Zr₈Ru₂N₅(110) slab (space group P4/mmm)
functional: r2SCAN
surface energy γ: 1.77 J m-2

TiTa₂O₆(110) slab (space group P4₂/mnm)
functional: r2SCAN
surface energy γ: 0.84 J m-2

InSbSe(112̄0) slab (space group P3m1)
functional: r²SCAN+rVV10
surface energy γ: 0.76 J m-2

RbAcS2 (space group R-3m), (10-17) surface
functional: r²SCAN+rVV10
surface energy γ: 0.52 J m-2